{"formula": "the reaction AlBrCl* → AlCl* + Br* on Al-terminated Al3Ta(110)", "xc": "r²SCAN+rVV10//rev-vdW-DF2", "remark": "this method puts whole depositions too far uphill", "reaction energy E_rxn, non-interacting separate adsorbates [eV]": 0.57}
{"formula": "pristine Ru(0001)", "case": "reaction Ru(chd)(CO)3 → Ru(chd)(CO)3* (between the inhibitors; Ru(chd)(CO)3 = tricarbonyl(1,3-cyclohexadiene)ruthenium) at a full inhibitor layer of (dimethylamino)trimethylsilane (bound by SiMe3(NMe2) → SiC5H14N* + ½ H2; 1.9 per nm²), 1.57 nm² cell", "xc": "rev-vdW-DF2//r²SCAN+rVV10", "remark": "not checked against measurements; the inhibitors move aside, over an unknown barrier", "reaction energy with the products still adsorbed, referenced to the separated reactants [eV]": -2.47}
{"formula": "HCO(ads) → CH(ads) + O(ads) on Rh(111) at an O precoverage of 7.9 nm⁻²", "case": "1.01 nm² cell", "xc": "optB88-vdW//rev-vdW-DF2", "remark": "not checked against measurements; the layer rearranges into a higher form than its reference, and a lower one may exist; the search may have missed a lower arrangement of the layer", "reaction energy E_rxn, non-interacting separate adsorbates [eV]": 0.71}
{"formula": "amorphous TiO₂ surface with an OH density of 4.1 nm⁻²", "case": "reaction O-H* + MoO2Cl2 → O-MoO2Cl* + HCl at a full inhibitor layer of 3-hexyne (bound by hexyne + H* → C6H11*; 2.7 per nm²), less one molecule per cell,, 1.46 nm² cell", "xc": "rev-vdW-DF2//r²SCAN+rVV10", "remark": "not checked against measurements; one patch of a glass that a learned potential made", "reaction energy with the products still adsorbed, referenced to the separated reactants [eV]": -0.72}
{"formula": "Si(100)-(2×1) passivated with one F per dimer atom (two per dimer)", "case": "etch step (*Ge)SiF3 + F(g) → *Ge• + SiF4(g) (F• breaking the last Si-Ge back bond, from the Si side; once the site has reacted with 2 F2; Ge in place of two of the site's Si neighbours), 1.18 nm² cell", "xc": "HSE06-D3(BJ)//r²SCAN+rVV10", "remark": "not checked against measurements; other bonds change too", "ΔE_rxn (separated reactants → separated products) [eV]": -4.25, "ΔE from separated reactants to adsorbed products, prior to desorption [eV]": -4.68, "desorption energy (E_des) of the gas-phase product [eV]": 0.43}
{"formula": "the reaction MoO(NH2)* → Mo(NH2)* + O* on Mo/N-terminated β-Mo2N(001)", "xc": "optB88-vdW//rev-vdW-DF2", "remark": "this method puts whole depositions too far uphill", "reaction energy E_rxn, non-interacting separate adsorbates [eV]": 1.49}
{"formula": "pristine Co(0001)", "case": "reaction Ti(NMe2)4 → Ti(NMe2)3* + NMe2* (Ti(NMe2)4 = tetrakis(dimethylamido)titanium), 0.84 nm² cell", "xc": "optB88-vdW//r²SCAN+rVV10", "remark": "not checked against measurements", "reaction energy with the products still adsorbed, referenced to the separated reactants [eV]": -1.93}
{"formula": "model native oxide of Cu: Cu₂O(100), bridging OH coverage 5.6 per nm²", "case": "reaction O-H* + Ru(cymene)(chd) → O-Ru(cymene)(chd·H)* (Ru(cymene)(chd) = (1,3-cyclohexadiene)(p-cymene)ruthenium), 1.43 nm² cell", "xc": "r²SCAN+rVV10", "remark": "not checked against measurements", "reaction energy with the products still adsorbed, referenced to the separated reactants [eV]": -0.66}
{"formula": "the reaction cyclo[CH2CH2CH2CH2CH2]* → cyclo[CH2CH2CH2CH2CH]* + H* on Si-terminated C54-TiSi2(111)", "xc": "RPBE//rev-vdW-DF2", "remark": "not checked against measurements", "reaction energy E_rxn, non-interacting separate adsorbates [eV]": 0.38}
{"formula": "amorphous SiO2 with 4.1 OH per nm²", "case": "reaction [C2H3O2]* + Ru(tmm)(CO)3 → [C2H3O2]Ru(tmm)(CO)2* + CO (Ru(tmm)(CO)3 = tricarbonyl(trimethylenemethane)ruthenium) at a full inhibitor layer of acetic acid (bound by AcOH + OH* → C2H3O2* + H2O; 3.4 per nm²), 1.45 nm² cell", "xc": "HSE06-D3(BJ)//r²SCAN+rVV10", "remark": "not checked against measurements; one patch of a glass that a learned potential made; the slab has a lower form", "reaction energy with the products still adsorbed, referenced to the separated reactants [eV]": 0.70, "ΔE_rxn (separated reactants → separated products) [eV]": 0.88}
{"formula": "formation of Al* and O* from AlO* on a RuAl(100) slab with Al termination", "xc": "rev-vdW-DF2", "remark": "this method puts whole depositions too far uphill", "reaction energy E_rxn, non-interacting separate adsorbates [eV]": 0.86}
{"formula": "a-Si₃N₄ with an areal density of 4.3 per nm² for NH₂ and 4.3 per nm² for NH", "case": "reaction N-H* + Hf(OtBu)4 → N-Hf(OtBu)3* + tBuOH (Hf(OtBu)4 = tetrakis(tert-butoxo)hafnium) at a full inhibitor layer of butanal (bound by butanal → C4H8O*; 0.9 per nm²), 1.16 nm² cell", "xc": "optB88-vdW//r²SCAN+rVV10", "remark": "not checked against measurements; its edge-sharing tetrahedra may be unusually reactive; one patch of a glass that a learned potential made; the separated products may be too high; the slab has a lower form", "ΔE_rxn (separated reactants → separated products) [eV]": -0.79}